Interstitial Pt in alpha-Al2O3 (R-3c) (net spin 0 μB at charge +4 and 1 μB at charge +3) was studied in HISS (remark: the same atoms are lower as another defect; an unsure charge correction; this method missed its lab check), where its E(4+/3+) - E_VBM equals 2.77 eV and its E_CBM - E(4+/3+) equals 6.67 eV.
Within HSE, substitutional In on an Hf site near the amorphous HfO2/amorphous In3GaZn2O8 interface (a-HfO2 side, 5.6 Å from interface 2, site with 6 O nearest neighbors) (remark: one site in one model; involves a charge at which the stack's own anions bond to each other; this method missed its lab check) is found to have an effective correlation energy U_eff at charge state 0 of -0.39 eV.
A substitutional Pt impurity at the Zn site in sphalerite ZnTe was studied in HSE, where its most positive thermodynamically stable charge state equals 1 e and its lower limit of the stable charge states equals -2 e.
Within r2SCAN on r2SCAN+rVV10 geometries, the reaction Si-N + HCl → Si-Cl + H-N of one molecule with one Si-N bond in hydrogenated amorphous silicon carbonitride (SiCN:H) with 21% H (modelled as Si46N32C26H28) (lowest found in a search over such bonds) (remark: barely checked against measurements; the glass is a bond-switching model; this glass's gap and easiest reactions may be those of defects; probably about 0.2 eV too low, to judge by coupled cluster on molecules; the molecule may have easier ways to react; the attacked bond doesn't fully break) is found to have a transition-state energy relative to the gas-phase molecule and pristine glass of -0.11 eV.
A Zn atom (bonded to 4 O at 1.91 to 2.11 Å) (the higher in coupling of 2 such) in non-crystalline Ga-Zn oxide of metal composition Ga:Zn = 1:2 (defect-free, melt-quenched sample 5) was studied in r2SCAN with semicore states (remark: such values missed their lab check; a learned potential made the glass), where its ⁶⁷Zn quadrupolar coupling constant C_Q equals 19.9 MHz.
Within r2SCAN with semicore states, an O atom (bonded to 1 In and 3 Ga at 1.91 to 2.13 Å) in amorphous mixed oxide of indium, gallium and zinc in the atomic proportions 3:2:1 (defect-free, melt-quenched sample 7) (remark: such values missed their lab check; a learned potential made the glass) is found to have an oxygen-17 quadrupolar coupling C_Q of 1.52 MHz.
RuCl2(CO)3* + B* → RuCl(CO)3* + BCl* on Ru(0001) (23.9 B/nm² precoverage) (surface cell area 1.59 nm²) was studied in harmonic transition-state theory on r2SCAN+rVV10//rev-vdW-DF2 (remark: the same calculation in rev-vdW-DF2 missed its lab check on clean surfaces' barriers; an adsorbed state may be short-lived; the barrier may be too high, as the path starts above the reactants' lowest state; the surface itself rearranges; the layer rearranges into a higher form than its reference, and a lower one may exist; the search may have missed a lower arrangement of the layer; may be too fast, as any rise to the separated fragments isn't counted), where its common logarithm of the rate constant of the forward reaction in s⁻¹ per site, at 200 °C and unit coverages equals -9.4, its common logarithm of the rate constant of the forward reaction in s⁻¹ per site, at 300 °C and unit coverages equals -5.5 and its common logarithm of the rate constant of the forward reaction in s⁻¹ per site, at 400 °C and unit coverages equals -2.7.
An F atom (bonded to 2 La of the surface) of reacted SF6 (split into F4S (on La) and 2 × F (on La)) on adsorbate-free hexagonal La2O3(0001) (surface concentration Γ = 0.83 nm⁻²) was studied in r2SCAN ΔSCF on r2SCAN+rVV10 geometries (remark: its lab check passed, but had no case like this; other products may be lower; a little less sure, as it converged slowly), where its binding energy E_b of the fluorine 1s level with respect to the vacuum level of the surface without adsorbates (calibrated to one measured line) equals 688.64 eV.
aqueous-phase scission of the tantalum–oxygen bond in TaO(OH)2-OTaO(OH)2 (a molecular model for Ta2O5) by the HF2⁻ ion (2 extra explicit H2O, [etchant] = 1 M, incoming ligand coordinates to the metal first) was studied in ωB97M-V/SMD//B3LYP-D4 (remark: this method missed its lab check; the metal has fewer neighbors than in many solids, so may react far more easily than its film; the metal may hold too few waters; ωB97M-V's barriers on metals are below measured ones; forms with a further bridge, which can be much lower, were left out), where its Gibbs energy of activation at 25 °C taken as the largest increase from the reactants or any preceding minimum equals 69.9 kJ mol⁻¹ and its log10 of the pseudo-first-order Eyring rate constant per bond in s⁻¹ at 25 °C and 1 mol/L etchant equals 0.5.
Within DFT-LDA, perovskite SrZrO3 with 1 La and 1 K for Sr per 8 formula units (most favorable arrangement found, cell and ions relaxed, space group Pm, pseudo-cubic axes with a ≤ b ≤ c, monodomain fixed-strain response at 0 K) (remark: the same calculation in r2SCAN+rVV10 missed its lab check; the cell is polar, so this may be a frozen ferroelectric's response) is found to have an orientationally averaged static dielectric constant of 32.3, an a-axis static dielectric constant of 33.2, a static permittivity in the b direction of 34.1 and a static ε_r along c of 29.7.
the protonolysis reaction SiHCl3(g) + PH3(g) → PH2SiCl3(g) + H2(g) was studied in ωB97M-V//ωB97X-D3(BJ) (remark: this method missed its lab check on activation energies), where its ΔH‡ (298 K, singlet path, vs. separated reactants) equals 239.4 kJ mol⁻¹.
Within harmonic transition-state theory on RPBE//rev-vdW-DF2, the reaction HCl* → Cl* + H* on Ni-terminated δ-Ni2Si(100) (axes b < a < c) precovered with 5.7 Cl per nm² (1.05 nm² cell) is found to have a log10 of the reverse reaction rate per site in s⁻¹ at unit coverages and 300 °C of 8.0.
Within r2SCAN on r2SCAN+rVV10 geometries, the adsorbed product of the step O-Mn(EtCp)* + H2O → O-Mn(OH)* + EtCpH (earlier: Mn(EtCp)2 binds at O-H and loses EtCp as EtCpH) on (101)-oriented α-cristobalite SiO2 with a single-silanol surface concentration of 4.9 × 10¹⁴ cm⁻² (surface concentration Γ = 0.61 nm⁻²) (remark: the product may have lower forms) is found to have a change in the vacuum energy level from the adsorbate-free to the adsorbate-covered surface of -0.35 eV.
An O atom (in a molecule with no bond to the surface; bonded to H and C; accepting an H bond from N, donating an H bond to N) of intact adsorbed EtOH on a-Si3N4 with 4.3 NH2/nm² and 4.3 NH/nm² (surface concentration Γ = 0.86 nm⁻²) was studied in HSE06 ΔSCF on r2SCAN+rVV10 geometries (remark: not checked against measurements; one small patch, and a learned potential made the glass; the surface is metastable, as it has a lower form), where its core-level O 1s binding-energy shift relative to O bonded to H and C in gaseous EtOH equals -2.38 eV.
the reaction SiH3CH3* → SiH2CH3* + H* on Ni/Si-terminated NiSi(111) precovered with 1.7 CH2CHCH2 per nm² (1.16 nm² cell) was studied in rev-vdW-DF2 (remark: this method missed its lab check on clean surfaces' barriers), where its E_TS − E_IS, with the adsorbed reactant as initial state equals 0.03 eV, its E_TS − E(separately adsorbed products) equals 1.21 eV, its TS energy vs. gas-phase reactant equals -0.33 eV and its TS energy shift, covered minus clean surface, gas-referenced equals -0.13 eV.
Within PBEsol ΔSCF on r2SCAN+rVV10 geometries, a surface O atom (bonded to 3 Hf; 3.2 Å below the adsorbate-free surface's top heavy atom; one of 2 alike) beside intact adsorbed Ta(NMe2)5 on fluorinated monoclinic HfO2(-111), with 18.3 F per nm² (coverage 0.76 per nm²) (remark: its lab check passed, but had no case like this; the surface is metastable, as it has a lower form; a bond of the surface opens) is found to have a binding energy E_b of the oxygen 1s level with respect to the vacuum level of the surface without adsorbates (calibrated to one measured line) of 537.58 eV and an oxygen 1s core-electron binding energy shift (ΔCEBE) from the same level in the substrate of -0.25 eV.